DFT results

PBEsol ΔSCF on r2SCAN+rVV10 geometries predicts that a C atom (bonded to O and 2 C; one of 2 alike) of intact adsorbed Ru(acac)3 on Mo(110) (clean surface) (at a coverage of 0.65/nm²) (remark: not checked against measurements; partly dissociated, with a bond stretched by over 18%; at best metastable, as a reacted form is lower; a charge-transfer final state, so the main line may lie higher) has an E$_B$(C 1s) + Φ(adsorbate-free surface) − E$_B$(C 1s of C bonded to 4 H in gas-phase CH$_4$) of -0.11 eV. PBEsol ΔSCF on r2SCAN+rVV10 geometries predicts that a C atom (bonded to O and S, and to O of the surface) of intact adsorbed COS on hydroxylated monoclinic HfO$_2$(-111) surface (2.3 terminal OH/nm², 2.3 bridging OH/nm²) (at a coverage of 0.76/nm²) (remark: not checked against measurements; at best metastable, as a reacted form is lower; less sure, as electrons probably drifted into a level that the hole pulls down) has a binding-energy shift ΔE$_b$ of the C 1s photoemission peak, taking C attached to both O and S in gas-phase COS as zero of -1.58 eV. r2SCAN ΔSCF on r2SCAN+rVV10 geometries gives a C atom (bonded to H, 2 C and Hf, and to 3 Ta of the surface) of intact adsorbed HfCp(NMe2)3 on bare Ta(110) (coverage 0.81 per nm²) (remark: not checked against measurements; partly dissociated, with a bond stretched by over 18%) a core-level C 1s binding-energy shift (relative to C bonded to H, 2 C and Hf in gaseous HfCp(NMe2)3, after adding the adsorbate-free surface's work function) of 0.15 eV, an initial-state part of the C 1s shift (relative to C bonded to H, 2 C and Hf in gaseous HfCp(NMe2)3, after adding the adsorbate-free surface's work function) of 2.75 eV and a final-state (screening) part of the C 1s shift (relative to C bonded to H, 2 C and Hf in gaseous HfCp(NMe2)3, after adding the adsorbate-free surface's work function) of -2.60 eV. PBEsol ΔSCF on r2SCAN+rVV10 geometries predicts that a C atom (in C5H9O2; bonded to 3 H and C; one of 2 alike) of reacted acetylacetone (enol) (turned into C5H9O2 (with H from the slab, on Si)) on H-terminated Si(100)-(2×1) (one H per dimer atom) (at a coverage of 0.85/nm²) (remark: not checked against measurements; other products may be lower) has a C 1s core-level shift relative to C bonded to 3 H and C in gas-phase Hacac, averaged over 2 such atoms of -1.83 eV. PBEsol ΔSCF on r2SCAN+rVV10 geometries predicts that a C atom (bonded to H, 2 C and Ru; one of 5 alike) of intact adsorbed RuCp2 on Co(0001) (clean surface) (at a coverage of 1.19/nm²) (remark: not checked against measurements; partly dissociated, with a bond stretched by over 18%; at best metastable, as a reacted form is lower) has a work-function-corrected C 1s BE shift (adsorbate-free surface Φ added) relative to C bonded to H, 2 C and Ru in gas-phase Ru(C5H5)2 of -0.38 eV. r2SCAN ΔSCF on r2SCAN+rVV10 geometries predicts that a C atom (in C2H6In; bonded to 3 H and In; one of 2 alike) of the adsorbed product of the step Ge-H* + InMe3 → Ge-InMe2* + CH4 on H-terminated Ge(100)-(2×1) (one H per dimer atom) (at a coverage of 0.78/nm²) (remark: not checked against measurements; the product may have lower forms) has a C 1s XPS chemical shift vs. gas-phase In(CH3)3 (C bonded to 3 H and In) of -1.11 eV, a ground-state (initial-state) contribution to the C 1s binding-energy shift relative to C bonded to 3 H and In in gaseous InMe3 of 0.62 eV and a ΔE$_{FS}$(C 1s) relative to C bonded to 3 H and In in gaseous InMe3 of -1.73 eV. PBEsol ΔSCF on r2SCAN+rVV10 geometries gives a C atom (bonded to 3 H and C; one of 3 alike) of intact adsorbed tBuOH on Cu(111) (clean surface) (at a coverage of 1.14/nm²) (remark: not checked against measurements; the hole is probably overscreened in this small cell) a core-level C 1s binding-energy shift (relative to C bonded to 3 H and C in gaseous tBuOH, after adding the adsorbate-free surface's work function) of -0.80 eV. r2SCAN ΔSCF on r2SCAN+rVV10 geometries gives a C atom (in C2H6AlO; bonded to 3 H and O) of the adsorbed product of the step O-AlMe2* + H2O2 → O-AlMe(OMe)* + H2O (earlier: AlMe3 monomer binds at O-H and loses Me as CH4) on hydroxylated (0001) surface of α-Al$_2$O$_3$ with a bridging OH density of 15.3 nm⁻² (at a coverage of 0.73/nm²) (remark: not checked against measurements; the product may have lower forms) a C 1s core-level shift with respect to C bound to 3 H and Al in gaseous TMA of 1.04 eV, an initial-state contribution to ΔE$_B$(C 1s), referenced to the C site with one Al and 3 H neighbors in Al(CH3)3(g) of 1.35 eV and a final-state part of the C 1s binding-energy shift vs. C bonded to 3 H and Al in gas-phase TMA of -0.31 eV. HSE06 ΔSCF on r2SCAN+rVV10 geometries gives a C atom (in C9H21O3Ti; bonded to H, O and 2 C; one of 3 alike) of the adsorbed product of the step O-SiMe3* + Ti(OiPr)4 → O-Ti(OiPr)3* + SiMe3(OiPr) (earlier: SiMe3(NMe2) binds at O-H and loses NMe2 as HNMe2) on silanol-terminated SiO$_2$ (α-cristobalite, (101) face) with 4.9 single ≡Si–OH sites per nm² (at a coverage of 0.61/nm²) (remark: not checked against measurements; the product may have lower forms) a core-level C 1s binding-energy shift (relative to C bonded to H, O and 2 C in gaseous Ti(OiPr)4) of 0.40 eV. HSE06 ΔSCF on r2SCAN+rVV10 geometries gives a C atom (in C2H5Zn; bonded to 2 H, C and Zn) of the adsorbed product of the step N-H* + ZnEt2 → N-ZnEt* + C2H6 on NH$_2$/H-terminated AlN(10-10) (one NH$_2$ on each top-layer Al, one H on each top-layer N) (at a coverage of 1.08/nm²) (remark: not checked against measurements; the product may have lower forms) a C 1s BE shift from C bonded to 2 H, C and Zn in gaseous ZnEt2 of -1.44 eV. PBEsol ΔSCF on r2SCAN+rVV10 geometries gives a C atom (in C2H5; bonded to 3 H and C) of reacted GaEt3 (split into C4H10Ga (on Al) and C2H5 (on Al)) on bare Al(111) (coverage 0.91 per nm²) (remark: not checked against measurements; other products may be lower) a ΔBE (C 1s, adsorbate-free surface WF added) vs. C bonded to 3 H and C in TEGa gas of -1.79 eV. RPBE ΔSCF on r2SCAN+rVV10 geometries predicts that a C atom (in C2H6N; bonded to 3 H and N; one of 2 alike) of the adsorbed product of the step Hf(NMe2)4 → Hf(NMe2)3* + NMe2* on bare Pt(111) (coverage 0.94 per nm²) (remark: not checked against measurements; the program warned about the relaxation's electronic state; the product may have lower forms) has a core-level C 1s binding-energy shift (relative to C bonded to 3 H and N in gaseous Hf(NMe2)4, a mean over 8 such atoms, after adding the adsorbate-free surface's work function) of -0.46 eV. r2SCAN ΔSCF on r2SCAN+rVV10 geometries predicts that a C atom (bonded to N and 3 C; C-N 1.48 Å, C-C 1.54 to 1.57 Å) of intact adsorbed W(NtBu)2(NMe2)2 on pristine β-Si$_3$N$_4$(0001) (at a coverage of 0.67/nm²) (remark: not checked against measurements; the surface is metastable, as it has a lower form; partly dissociated, with a bond stretched by over 18%) has a core-level C 1s binding-energy shift (relative to C bonded to N and 3 C in gaseous W(NtBu)2(NMe2)2) of 1.49 eV, an initial-state part of the C 1s shift (relative to C bonded to N and 3 C in gaseous W(NtBu)2(NMe2)2) of 2.53 eV and a final-state (screening) part of the C 1s shift (relative to C bonded to N and 3 C in gaseous W(NtBu)2(NMe2)2) of -1.04 eV. PBEsol ΔSCF on r2SCAN+rVV10 geometries predicts that a C atom (bonded to 2 H, N and C; one of 6 alike) of intact adsorbed Ta(NtBu)(NEt2)3 on bare Ru(0001) (coverage 0.63 per nm²) (remark: not checked against measurements) has a core-level C 1s binding-energy shift (relative to C bonded to 2 H, N and C in gaseous Ta(NtBu)(NEt2)3, a mean over 6 such atoms, after adding the adsorbate-free surface's work function) of -0.18 eV. RPBE ΔSCF on r2SCAN+rVV10 geometries gives a C atom (bonded to 3 H and Si; one of 3 alike) of intact adsorbed SiMe3(NMe2) on bare CoSi2(111), ending in a Si-Co-Si trilayer (coverage 0.91 per nm²) (remark: not checked against measurements; the hole is probably overscreened in this small cell) a core-level C 1s binding-energy shift (relative to C bonded to 3 H and Si in gaseous SiMe3(NMe2), after adding the adsorbate-free surface's work function) of -0.17 eV. PBEsol ΔSCF on r2SCAN+rVV10 geometries predicts that a C atom (in C6H18N3Zr; bonded to 3 H and N; one of 6 alike) of the adsorbed product of the step O-H* + Zr(NMe2)4 → O-Zr(NMe2)3* + HNMe2 on hydroxylated monoclinic ZrO$_2$(-111) surface (4.5 bridging OH/nm²) (at a coverage of 0.75/nm²) (remark: not checked against measurements; the product may have lower forms) has a C 1s core-level binding-energy shift relative to C bonded to 3 H and N in gaseous Zr(NMe2)4, averaged over 8 such atoms of -0.81 eV. r2SCAN ΔSCF predicts that Ga on Si's site next to interstitial H in 4H-SiC (P63mc) (4H polytype, charge 0, on the Si site with 4 C at 1.89 to 1.90 Å, atom: C with 1 H at 1.10 Å and 3 Si at 1.87 to 1.89 Å, 1.1 Å from the defect) (remark: such values missed their lab check; it made C-H's shift too negative) has a ΔE$_B$(C 1s) relative to the same site in the perfect lattice of 0.56 eV and a C 1s core-level binding energy shift relative to the average over C sites in the perfect crystal of 0.59 eV. PBEsol ΔSCF on r2SCAN+rVV10 geometries predicts that a C atom (bonded to O and Co; one of 2 alike) of intact adsorbed CoCp(CO)2 on clean MgO(100) surface (at a coverage of 0.71/nm²) (remark: not checked against measurements; less sure, as electrons probably drifted into a level that the hole pulls down) has a core-level C 1s binding-energy shift (relative to C bonded to O and Co in gaseous CoCp(CO)2) of -0.40 eV. PBEsol ΔSCF on HSE06 geometries gives a C atom (bonded to 4 Si at 1.86 to 1.90 Å; 2.3 Å from the defect's centre; 3.7 Å into the 4H-SiC from the interface) at interstitial H (charge -1; 5.5 Å into the 4H-SiC from the interface) in a stack of SiO2 on 4H-SiC(1-100) (remark: atoms' shifts narrowly missed their lab check; one small model of the interface) a C 1s XPS peak shift toward higher binding energy relative to the mean line inside defect-free 4H-SiC of -0.60 eV, a C 1s initial-state shift with respect to the average binding energy in the interior of the 4H-SiC without the defect of -0.58 eV and a core-hole screening component of the carbon 1s XPS shift from the mean peak position inside the 4H-SiC without the defect of -0.02 eV. r2SCAN ΔSCF on r2SCAN+rVV10 geometries predicts that a C atom (bonded to H and 2 C; one of 4 alike) of intact adsorbed benzotriazole on bare TiO$_2$ anatase (101) surface (at a coverage of 0.86/nm²) (remark: not checked against measurements) has a core-level C 1s binding-energy shift (relative to C bonded to H and 2 C in gaseous benzotriazole, a mean over 4 such atoms) of -0.16 eV, an initial-state part of the C 1s shift (relative to C bonded to H and 2 C in gaseous benzotriazole, a mean over 4 such atoms) of 0.77 eV and a final-state (screening) part of the C 1s shift (relative to C bonded to H and 2 C in gaseous benzotriazole, a mean over 4 such atoms) of -0.93 eV.